With r²SCAN+rVV10, we obtain for a surface Hf atom (bonded to 5 O, and to F of the adsorbate; 1.3 Å below the adsorbate-free surface's top heavy atom) beside reacted NF3 (split into NO (with O from the slab, on O) and 3 × F (on Hf)) on HfO₂(001) (monoclinic, hydroxylated, bridging OH at 7.6 nm⁻²) (coverage 0.95 per nm²) (remark: other products may be lower) a smallest bond length d(Hf–O) of 1.94 Å, a Hf-O bond length (max) of 2.18 Å and a d(Hf–F_ads) of 2.13 Å.